Computed values

r2SCAN run on cubic Ac4Tc6O19 (actinium technetium oxide) [No. 197] finished: E_form = -2.49 eV atom⁻¹
r2SCAN+rVV10 run on monoclinic La6Sb2AsSe3 [No. 12] finished: E_form = -1.96 eV atom⁻¹
r2SCAN run on LaBi2RuO8 [Cmmm] finished: E_form = -1.55 eV atom⁻¹
r2SCAN run on Ni5Pt7 [Pm] finished: E_form = -0.08 eV atom⁻¹
r2SCAN+rVV10 run on Cs3Pu2Cl8 [P-1] finished: E_form = -2.40 eV atom⁻¹
r2SCAN+rVV10 run on LaAc5P6 [C2/m] finished: E_form = -1.75 eV atom⁻¹
r2SCAN+rVV10 run on trigonal CsKHg2SbAs [No. 156] finished: E_form = -0.45 eV atom⁻¹
r2SCAN run on orthorhombic LaZn5Ga7 intermetallic [No. 44] finished: E_form = -0.14 eV atom⁻¹
r2SCAN run on hexagonal PaPuGa6 intermetallic [No. 187] finished: E_form = -0.44 eV atom⁻¹
r2SCAN run on monoclinic Sc6CuAl3 intermetallic [No. 11] finished: E_form = -0.33 eV atom⁻¹
r2SCAN+rVV10 run on monoclinic Li2SrThCl8 (lithium strontium thorium chloride) [No. 10] finished: E_form = -2.42 eV atom⁻¹
r2SCAN run on orthorhombic VMoPt2 intermetallic [No. 65] finished: E_form = -0.47 eV atom⁻¹